With rVV10, we obtain for Ge<sub>2</sub>HfO<sub>5</sub>Zn (P3m1) (remark: doubtful: the gap is so narrow that the bands may be inverted) a hole conductivity effective mass (directional harmonic mean) of 0.709 mₑ.